Relaxed structures from a DFT study of CCCC(C)O adsorbed on Al/Cu-terminated θ-CuAl2(101)

They can include metastable forms and reference structures, such as a clean host or a free molecule. Learned potentials proposed many of the starting structures, and made any amorphous part.

A slab (Al48C5Cu24O), relaxed in rev-vdW-DF2 with the first 30 atoms held:
78
Lattice="12.0884 0 0 -3.0221 11.6434 0 0 0 20" pbc="T T F"
Al 3.979 2.763 6
Al 10.023 2.763 6
Al 0.957 6.644 6
Al 7.001 6.644 6
Al -2.065 10.525 6
Al 3.979 10.525 6
Cu 0 1.254 6.348
Cu 6.044 1.254 6.348
Cu 3.022 5.135 6.348
Cu 9.066 5.135 6.348
Cu 0 9.016 6.348
Cu 6.044 9.016 6.348
Al 0.957 3.626 6.696
Al 7.001 3.626 6.696
Al 3.979 7.507 6.696
Al 10.023 7.507 6.696
Al 0.957 11.388 6.696
Al 7.001 11.388 6.696
Al 2.065 1.235 7.896
Al 8.11 1.235 7.896
Al -0.957 5.116 7.896
Al 5.088 5.116 7.896
Al 2.065 8.997 7.896
Al 8.11 8.997 7.896
Cu 3.022 3.607 8.244
Cu 9.066 3.607 8.244
Cu 0 7.488 8.244
Cu 6.044 7.488 8.244
Cu 3.022 11.369 8.244
Cu 9.066 11.369 8.244
Al 5.048 9.841 8.536
Al 5.08 2.105 8.585
Al 11.083 2.075 8.622
Al 2.041 5.946 8.597
Al 8.087 5.961 8.596
Al -0.915 9.844 8.605
Al 3.974 7.435 9.716
Al 10.041 7.422 9.749
Al 0.976 3.566 9.756
Al 7.007 3.597 9.784
Al 7.005 11.303 9.788
Al 0.97 11.384 9.769
Cu 3.017 2.044 10.14
Cu -0.018 5.903 10.148
Cu 9.116 9.782 10.073
Cu 9.009 1.971 10.217
Cu 6.021 5.968 10.156
Cu 2.976 9.834 10.187
Al 0.872 0.581 10.426
Al 6.911 0.551 10.521
Al 4.03 4.371 10.506
Al 10.003 4.362 10.503
Al 0.96 8.21 10.505
Al 7.114 8.251 10.477
Al 5.123 9.7 11.409
Al 2.039 5.797 11.647
Al 8.057 5.852 11.712
Al -1.064 9.713 11.724
Al 11.006 2.01 11.781
Cu 2.814 0.424 11.98
Cu -0.009 4.29 12.03
Cu 6.048 4.378 12.044
Cu 2.979 8.093 11.954
Cu 9.093 8.161 12.024
Al 4.726 2.185 12.065
Cu 9.236 0.278 12.229
Al 7.687 2.562 12.324
Al -1.363 6.374 12.337
Al 1.459 10.272 12.267
Al 8.234 10.542 12.321
C 6.321 1.086 12.442
Al 1.659 2.57 12.365
Al 4.83 6.444 12.435
C 4.781 8.265 13.194
C 4.764 10.874 13.244
C 3.481 11.524 13.189
C 4.752 9.509 13.504
O 2.425 10.846 13.666

A slab (Al48C5Cu24O), relaxed in rev-vdW-DF2 with the first 30 atoms held:
78
Lattice="12.0884 0 0 -3.0221 11.6434 0 0 0 20" pbc="T T F"
Al 3.979 2.763 6
Al 10.023 2.763 6
Al 0.957 6.644 6
Al 7.001 6.644 6
Al -2.065 10.525 6
Al 3.979 10.525 6
Cu 0 1.254 6.348
Cu 6.044 1.254 6.348
Cu 3.022 5.135 6.348
Cu 9.066 5.135 6.348
Cu 0 9.016 6.348
Cu 6.044 9.016 6.348
Al 0.957 3.626 6.696
Al 7.001 3.626 6.696
Al 3.979 7.507 6.696
Al 10.023 7.507 6.696
Al 0.957 11.388 6.696
Al 7.001 11.388 6.696
Al 2.065 1.235 7.896
Al 8.11 1.235 7.896
Al -0.957 5.116 7.896
Al 5.088 5.116 7.896
Al 2.065 8.997 7.896
Al 8.11 8.997 7.896
Cu 3.022 3.607 8.244
Cu 9.066 3.607 8.244
Cu 0 7.488 8.244
Cu 6.044 7.488 8.244
Cu 3.022 11.369 8.244
Cu 9.066 11.369 8.244
Al -0.996 9.841 8.536
Al 5.038 2.074 8.622
Al 11.123 2.105 8.585
Al 8.085 5.946 8.597
Al 2.042 5.961 8.595
Al 5.128 9.844 8.605
Al 3.997 7.422 9.749
Al 10.019 7.435 9.716
Al 0.962 3.596 9.784
Al 7.02 3.566 9.756
Al 0.96 11.304 9.787
Al 7.014 11.384 9.768
Cu 9.059 2.044 10.14
Cu 6.026 5.902 10.148
Cu 3.071 9.782 10.073
Cu 2.964 1.972 10.217
Cu -0.024 5.968 10.156
Cu 9.02 9.834 10.186
Al 6.915 0.581 10.427
Al 0.866 0.551 10.52
Al 3.957 4.363 10.503
Al 10.072 4.371 10.506
Al 7.003 8.21 10.505
Al 1.068 8.25 10.477
Al -0.922 9.699 11.41
Al 8.082 5.798 11.647
Al 2.012 5.851 11.712
Al 4.979 9.713 11.724
Al 4.96 2.01 11.782
Cu 8.857 0.423 11.98
Cu 6.034 4.289 12.031
Cu 0.002 4.378 12.043
Cu 9.022 8.093 11.954
Cu 3.048 8.16 12.023
Al 10.77 2.184 12.065
Cu 3.191 0.277 12.229
Al 1.642 2.563 12.324
Al 4.681 6.374 12.336
Al 7.502 10.272 12.267
Al 2.186 10.539 12.32
C 0.276 1.086 12.441
Al 7.701 2.568 12.365
Al -1.215 6.444 12.434
C -1.267 8.264 13.195
C -1.282 10.873 13.244
C -2.564 11.523 13.189
C -1.294 9.509 13.504
O 8.468 10.846 13.665

A slab (Al48C5Cu24O), relaxed in rev-vdW-DF2 with the first 30 atoms held:
78
Lattice="12.0884 0 0 -3.0221 11.6434 0 0 0 20" pbc="T T F"
Al 3.979 2.763 6
Al 10.023 2.763 6
Al 0.957 6.644 6
Al 7.001 6.644 6
Al -2.065 10.525 6
Al 3.979 10.525 6
Cu 0 1.254 6.348
Cu 6.044 1.254 6.348
Cu 3.022 5.135 6.348
Cu 9.066 5.135 6.348
Cu 0 9.016 6.348
Cu 6.044 9.016 6.348
Al 0.957 3.626 6.696
Al 7.001 3.626 6.696
Al 3.979 7.507 6.696
Al 10.023 7.507 6.696
Al 0.957 11.388 6.696
Al 7.001 11.388 6.696
Al 2.065 1.235 7.896
Al 8.11 1.235 7.896
Al -0.957 5.116 7.896
Al 5.088 5.116 7.896
Al 2.065 8.997 7.896
Al 8.11 8.997 7.896
Cu 3.022 3.607 8.244
Cu 9.066 3.607 8.244
Cu 0 7.488 8.244
Cu 6.044 7.488 8.244
Cu 3.022 11.369 8.244
Cu 9.066 11.369 8.244
Al 5.085 2.09 8.584
Al 11.084 2.073 8.604
Al 2.026 5.946 8.569
Al 8.058 5.961 8.595
Al -0.94 9.848 8.606
Al 5.065 9.843 8.601
Al 0.968 3.571 9.733
Al 3.966 7.443 9.684
Al 10.013 7.428 9.746
Al 6.995 3.603 9.784
Al 7.017 11.314 9.775
Al 0.99 11.368 9.787
Cu 3.032 2.025 10.145
Cu -0.055 5.909 10.12
Cu 9.073 9.767 10.077
Cu 8.997 2.02 10.18
Cu 5.989 5.973 10.195
Cu 3.023 9.809 10.181
Al 0.927 0.535 10.432
Al 6.944 0.522 10.483
Al 4.071 4.289 10.503
Al 9.969 4.406 10.485
Al 0.812 8.293 10.472
Al 7.012 8.3 10.554
Al 11.122 2.097 11.626
Al 1.974 5.686 11.564
Al 8.023 5.851 11.711
Cu 2.765 7.976 11.828
Al 5.061 9.477 11.819
Al -1.157 9.766 11.809
Cu 2.816 0.468 12.043
Cu -0.04 4.32 12.025
Cu 9.063 8.143 12.029
Cu 9.412 0.533 12.113
Cu 6.027 4.319 12.062
Al 4.774 2.061 12.165
Al 7.653 2.527 12.327
Al -1.387 6.375 12.346
Al 1.388 10.329 12.322
Al 8.171 10.498 12.329
Al 1.699 2.645 12.358
Al 4.664 6.318 12.419
C 6.388 0.938 12.483
O 5.047 10.966 12.96
C 3.717 11.355 13.116
C 4.256 8.038 13.342
C 3.538 9.066 13.636
C 2.898 10.298 13.6

A slab (Al48C5Cu24O), relaxed in rev-vdW-DF2 with the first 30 atoms held:
78
Lattice="12.0884 0 0 -3.0221 11.6434 0 0 0 20" pbc="T T F"
Al 3.979 2.763 6
Al 10.023 2.763 6
Al 0.957 6.644 6
Al 7.001 6.644 6
Al -2.065 10.525 6
Al 3.979 10.525 6
Cu 0 1.254 6.348
Cu 6.044 1.254 6.348
Cu 3.022 5.135 6.348
Cu 9.066 5.135 6.348
Cu 0 9.016 6.348
Cu 6.044 9.016 6.348
Al 0.957 3.626 6.696
Al 7.001 3.626 6.696
Al 3.979 7.507 6.696
Al 10.023 7.507 6.696
Al 0.957 11.388 6.696
Al 7.001 11.388 6.696
Al 2.065 1.235 7.896
Al 8.11 1.235 7.896
Al -0.957 5.116 7.896
Al 5.088 5.116 7.896
Al 2.065 8.997 7.896
Al 8.11 8.997 7.896
Cu 3.022 3.607 8.244
Cu 9.066 3.607 8.244
Cu 0 7.488 8.244
Cu 6.044 7.488 8.244
Cu 3.022 11.369 8.244
Cu 9.066 11.369 8.244
Al 5.093 2.112 8.596
Al 11.057 2.078 8.617
Al 2.044 5.957 8.589
Al 8.08 5.982 8.581
Al -0.966 9.829 8.606
Al 5.061 9.829 8.553
Al 0.967 3.562 9.743
Al 3.992 7.433 9.706
Al 10.031 7.422 9.744
Al 0.933 11.348 9.71
Al 7.018 11.312 9.719
Al 6.986 3.653 9.793
Cu 3.029 2.041 10.128
Cu -0.018 5.913 10.12
Cu 9.095 9.798 10.134
Cu 6.028 5.989 10.196
Cu 3.013 9.785 10.162
Cu 8.932 2.039 10.265
Al 6.961 0.449 10.508
Al 0.901 0.528 10.461
Al 4.045 4.43 10.467
Al 9.991 4.389 10.512
Al 7.119 8.233 10.455
Al 0.934 8.273 10.516
Al 11.079 2.057 11.626
Al 2.02 5.783 11.632
Al 5.148 9.658 11.563
Al 8.084 5.871 11.72
Al -0.945 9.769 11.713
Cu 2.941 8.038 11.921
Cu 9.267 0.308 12.004
Cu 2.827 0.444 12.023
Cu 0.001 4.313 12.016
Cu 9.158 8.163 12.025
Al 4.637 2.332 12.079
Cu 6.053 4.415 12.108
C 6.003 0.944 12.266
Al -1.311 6.395 12.335
Al 1.875 10.781 12.257
Al 7.502 2.458 12.425
Al 1.677 2.599 12.354
Al 7.845 10.212 12.365
Al 4.901 6.53 12.52
C 6.776 0.335 13.335
C 4.598 8.356 13.255
C 4.082 9.478 13.649
C 3.384 10.646 13.648
O 7.864 1.042 13.701
